Compound, Space group, Functional, net moment μ_net not counting the holmium 4f electrons [μB per formula unit]
GdHoCu2O2S2, "P4mm, no. 99", r2SCAN meta-GGA, 0.00